First-principles data

## CuAl2-type FeSn2
DFT (PBEsol) results
largest spin polarisation along any direction of a current that phonons alone scatter: 0.00 %
size of the mean spin polarisation of a current that phonons alone scatter: 0.00 %
phonon-limited resistivity at 300 K along the best direction: 32.32 μΩ cm

## FeSiB [C2/m]
DFT (PBEsol) results
largest spin polarisation along any direction of a current that phonons alone scatter: 0.00 %
size of the mean spin polarisation of a current that phonons alone scatter: 0.00 %
phonon-limited resistivity at 300 K along the best direction: 37.88 μΩ cm

## GdCo3B2 [P6/mmm]
DFT (PBEsol) results
largest spin polarisation along any direction of a current that phonons alone scatter: 0.00 %
size of the mean spin polarisation of a current that phonons alone scatter: 0.00 %
phonon-limited resistivity at 300 K along the best direction: 6.85 μΩ cm

## MnFe2B4 [Immm]
DFT (PBEsol) results
largest spin polarisation along any direction of a current that phonons alone scatter: 0.00 %
size of the mean spin polarisation of a current that phonons alone scatter: 0.00 %
phonon-limited resistivity at 300 K along the best direction: 61.09 μΩ cm

## TaFePd6 [P4/mmm]
DFT (PBEsol) results
largest spin polarisation along any direction of a current that phonons alone scatter: 0.00 %
size of the mean spin polarisation of a current that phonons alone scatter: 0.00 %
phonon-limited resistivity at 300 K along the best direction: 21.75 μΩ cm

## Mo2MnB2 [P4/mbm]
DFT (PBEsol) results
largest spin polarisation along any direction of a current that phonons alone scatter: 0.00 %
size of the mean spin polarisation of a current that phonons alone scatter: 0.00 %
phonon-limited resistivity at 300 K along the best direction: 26.44 μΩ cm

## MnPt7Ge2 [I4/mmm]
DFT (PBEsol) results
largest spin polarisation along any direction of a current that phonons alone scatter: 0.00 %
size of the mean spin polarisation of a current that phonons alone scatter: 0.00 %
phonon-limited resistivity at 300 K along the best direction: 21.30 μΩ cm

## Ta2Fe3Ge [P63/mmc]
DFT (PBEsol) results
largest spin polarisation along any direction of a current that phonons alone scatter: 0.00 %
size of the mean spin polarisation of a current that phonons alone scatter: 0.00 %
phonon-limited resistivity at 300 K along the best direction: 138.84 μΩ cm